With isotropic Eliashberg theory in PBEsol, we obtain for ZrTi3N3 (#8) a superconducting temperature by isotropic Eliashberg theory of 0.5 K. Calculations on Cu2CdPtO4 (#12) with hybrid DFT (HSE06) yield a computed band gap of 2.0 eV. Calculations on La6O6(O2)5 (#12) with r2SCAN+rVV10 yield a lowest optical vibration of 45 cm⁻¹. With r2SCAN+U, we obtain for CoCr(BO3)2 (#13) a bulk modulus of 206 GPa. With Meep, on r2SCAN with the gap of HSE06, we obtain for TlSbO2 (#13) a wire-grid extinction ratio at 248 nm of 42.4 dB and a wire-grid transmittance at 248 nm of 43 %. With r2SCAN+U, we obtain for KVTeO6 (#9) a bulk modulus of 108 GPa. Calculations on ZnNiO2 (#123) (temperature: 300) with r2SCAN+U (remark: without scattering by spins) yield a lattice thermal conductivity in its best direction at 300 K by the Boltzmann equation in r2SCAN+U of 20.43 W/(m K), a mean lattice thermal conductivity with one isotope of each element at 300 K by the Boltzmann equation in r2SCAN+U of 20.19 W/(m K), a lattice thermal conductivity along a at 300 K by the Boltzmann equation in r2SCAN+U of 20.43 W/(m K), a lattice thermal conductivity along b at 300 K by the Boltzmann equation in r2SCAN+U of 20.43 W/(m K) and a lattice thermal conductivity along c at 300 K by the Boltzmann equation in r2SCAN+U of 18.59 W/(m K). With DFT (r2SCAN), we obtain for the (010) surface of Al3Si2 (Pmma) a surface energy of 1.1 J/m².